Simulation summary

compound; space group; method; result
AgAuO2; Pmna; r2SCAN meta-GGA; "E_hull 13 meV per atom; cohesive energy of the solid 3.20 eV atom⁻¹; ρ 9.54 g/cm3; DFT+SOC formation energy -0.232 eV atom⁻¹"
intermetallic Ba₈RhPdAg₂; P2/m; r2SCAN meta-GGA; volume per atom 47.2 Å³ per atom
Ba₆SnNb₄O₁₈ (barium tin niobium oxide); R3̄m; r2SCAN meta-GGA; "5p orbital population per Ba atom (occupied states) 5.9; occupied Ba 5p band center relative to the valence band maximum -10.20 eV; 5s orbital population per Sn atom (occupied states) 0.6; occupied Sn 5s band center relative to the valence band maximum -6.53 eV; 5p orbital population per Sn atom (occupied states) 0.9; occupied Sn 5p band center relative to the valence band maximum -3.87 eV"
Rb2CaPbCl6; P21/c; r²SCAN+rVV10; "density of states effective mass for electrons 1.5 mₑ; CB effective density of states at 300 K 4.6e+19 cm^-3; E_CB2 − E_CB1 0.00 eV; hole effective mass 3.0 mₑ; effective hole mass for density of states calculations 3.9 mₑ; effective density of states in the valence band at 300 K 1.9e+20 cm^-3"
intermetallic VRh₂Ir; Cmcm; r2SCAN meta-GGA; "3d orbital population per V atom (occupied states) 3.8; centroid of the occupied V 3d PDOS (EF = 0) -2.33 eV; 4d orbital population per Rh atom (occupied states) 8.2; centroid of the occupied Rh 4d PDOS (EF = 0) -3.35 eV; 5d orbital population per Ir atom (occupied states) 7.8; centroid of the occupied Ir 5d PDOS (EF = 0) -3.62 eV"
ZrGe (zirconium monogermanide); Fm3̄m; r2SCAN meta-GGA; volume per atom 20.5 Å³ per atom
intermetallic La₅NiSn₂; Pbam; r2SCAN meta-GGA; "modulus of rigidity (G) 22.6 GPa; Young's modulus of elasticity 58.8 GPa; Poisson coefficient 0.30; ρ 6.47 g/cm3; bulk modulus B 46.9 GPa; universal anisotropy index A^U 0.82"
Fr₂NpO₄ (francium neptunium oxide); I4/mmm; r2SCAN meta-GGA; unsigned on-site spin magnetic moment (Np, w/ SOC) 0.88 μB
Ce6US12; R-3; r²SCAN+rVV10; "3p orbital population per S atom (occupied states) 4.5; centroid of the occupied S 3p PDOS (EF = 0) -2.87 eV"
Tutton salt K₂Zn(SeO₄)₂·6H₂O; -; HSE06 hybrid DFT; calculated VBM–CBM gap 6.05 eV
RbOsTeO6; P312; r2SCAN meta-GGA; "calculated minimum direct band gap 0.85 eV; calculated fundamental gap including spin–orbit effects 0.71 eV"
intermetallic CeIrIn₂; Cmcm; r2SCAN meta-GGA; volume per atom 22.9 Å³ per atom
Sr₆Co₄O₁₃ (strontium cobalt oxide); C2/m; r²SCAN+U shifted to the HSE06 gap; "static refractive index n(0) 2.42; electronic part of the relative permittivity (εel) 5.83; real part of the complex refractive index at 589 nm 2.99; double refraction at long wavelengths 0.231; birefringence (λ = 589 nm) 0.770; lowest photon energy with direct absorption coefficient α_dir ≥ 1 μm⁻¹ 2.13 eV"
O₈Sb₃Ta; Pc; r2SCAN meta-GGA; "2p orbital population per O atom (occupied states) 5.0; occupied O 2p band center relative to the valence band maximum -3.03 eV"
BaGe₄LuN₇; P6₃mc; r2SCAN meta-GGA; "magnitude of CQ(Lu) 138 MHz; highest zero-field quadrupole resonance frequency of the Lu nuclei 29.6 MHz"
CaLaGa₃O₇ (calcium lanthanum gallium oxide); Cmm2; r2SCAN meta-GGA; volume per atom 13.9 Å³ per atom
YPdGe₂ (yttrium palladium germanide); R3̄m; r2SCAN meta-GGA; "4p orbital population per Ge atom (occupied states) 2.8; centroid of the occupied Ge 4p PDOS (EF = 0) -3.45 eV"
Ni₃PtO (nickel platinum oxide); Pm3̄m; r2SCAN meta-GGA; "imaginary part of the interband dielectric function at 0.5 eV 71; imaginary part of the interband dielectric function at 0.75 eV 43; imaginary part of the interband dielectric function at 1 eV 34; imaginary part of the interband dielectric function at 1.25 eV 32; imaginary part of the interband dielectric function at 1.5 eV 29; imaginary part of the interband dielectric function at 2 eV 19"
intermetallic Nb₂IrPd; P4/mmm; r2SCAN meta-GGA; formation energy from the elements -0.47 eV atom⁻¹
Ca₃Mg₂Sb₄ (calcium magnesium antimonide); C2/m; r²SCAN+rVV10; "CIE 1976 lightness 68; CIELAB a* -1; colour coordinate b* -6; chroma C* 6"
C₁₅H₂₆Br₂N₂Zn; P1; r²SCAN+rVV10 shifted to the HSE06 gap; "lowest photon energy with direct absorption coefficient α_dir ≥ 1 μm⁻¹ 6.08 eV; calculated absorption onset relative to the band gap 0.06 eV; lowest photon energy with direct absorption coefficient α_dir ≥ 10 μm⁻¹ 6.65 eV; α at 589 nm (direct transitions only) 0.00 per μm; maximum theoretical PV efficiency for a 0.5-micrometer-thick absorber (direct absorption only) 0.0 %"
Y3MgAgAu2In2; Amm2; r2SCAN meta-GGA; "5s orbital population per In atom (occupied states) 1.3; centroid of the occupied In 5s PDOS (EF = 0) -5.86 eV; 5p orbital population per In atom (occupied states) 2.6; centroid of the occupied In 5p PDOS (EF = 0) -2.46 eV"
SrPbO₂ (strontium lead oxide); P2₁/m; r²SCAN+rVV10; "hole effective mass at 17° from [101̄] 0.97 mₑ; effective hole mass parallel to b 5.3 mₑ; hole effective mass at 14° from [101] 7.3 mₑ"
intermetallic Ca₄ScMg₅; P4/mmm; r2SCAN meta-GGA; "average volume of calcium atoms by Bader partitioning 18.2 Å3; average volume of scandium atoms by Bader partitioning 21.2 Å3; average volume of magnesium atoms by Bader partitioning 40.3 Å3"